ordered In₀.₈Ga₀.₂P (11-20) surface in R3m, 6.1 Å film | r2SCAN meta-GGA | specific surface energy 0.76 J m⁻²
orthorhombic palladium monosilicide (001) surface, 9.1 Å film | DFT (PBEsol) | specific surface energy 1.82 J m⁻²
titanium monoselenide (001) surface in Pnma, 15.7 Å film | DFT-LDA (remark: doubtful: it includes the strain energy of another functional's geometry) | specific surface energy 1.45 J m⁻²
hcp Cu in P63/mmc, (0001) surface, 10.3 Å film | MACE-MPA-0 (machine-learned potential) | specific surface energy 1.22 J m⁻²; vs lab value: Cu (Fm-3m): mean surface energy 1.725 J/m²
cubic dititanium carbide (001) surface, 4.3 Å film | SevenNet-0 (machine-learned potential) | specific surface energy 1.77 J m⁻²
AgPAsI (110) surface in Pmm2, 8.2 Å film | DFT-LDA (remark: doubtful: it includes the strain energy of another functional's geometry) | specific surface energy 0.14 J m⁻²
Nb2WMo2 in I4/mmm, (101) surface, 12.6 Å film | DFT (PBE) | specific surface energy 3.09 J m⁻²
Li3LaPSb in P3m1, (11-20) surface, 8.9 Å film | DFT (PBE) | specific surface energy 0.68 J m⁻²
cubic titanium monocarbide (001) surface, 17.2 Å film | SevenNet-0 (machine-learned potential) | specific surface energy 1.94 J m⁻²; vs lab value: TiC (Fm-3m): mean surface energy 1.19 J/m² (polycrystal)
TiBrCl in P4/nmm, (100) surface, 11.0 Å film | PET-OMat-S (machine-learned potential) | specific surface energy 0.10 J m⁻²
manganese bismuth (10-10) surface in P6₃/mmc, 3.7 Å film | WC | specific surface energy 0.83 J m⁻²
ordered Mg₀.₂Cd₀.₆Hg₀.₂Te (100) surface in Imm2, 4.7 Å film | DFT-LDA (remark: doubtful: it includes the strain energy of another functional's geometry) | specific surface energy 0.35 J m⁻²